| Formula | Space group | System | Theory | Remark | Isotropic hyperfine constant a(²⁹Si) [MHz] | ²⁹Si anisotropic HFCC A_aniso (A∥ = A_iso + 2A_aniso) [MHz] |
|---|---|---|---|---|---|---|
| 4H-SiC | P6_3mc | phosphorus–magnesium complex (P_C–Mg_Si), 4H polytype, charge +2, spin 3/2, on the quasi-cubic site of C and the quasi-cubic site of Si, about C3v symmetry, nucleus: Si with 4 C at 1.85 to 1.93 Å, 1.89 Å from the atom with the most spin, mean of 3 alike | HSE06 hybrid DFT | the isotropic part lacks core polarization | 8.64 | -0.82 |
| diamond cubic Si | Fd-3m | Au on Si's site next to Ga on Si's site, charge +1, spin 1/2, about Cs symmetry, nucleus: Si with 3 Si at 2.34 to 2.37 Å and 1 Ga at 2.39 Å, 6.12 Å from the atom with the most spin | HSE06 hybrid DFT | the isotropic part lacks core polarization | -14.1 | -4.86 |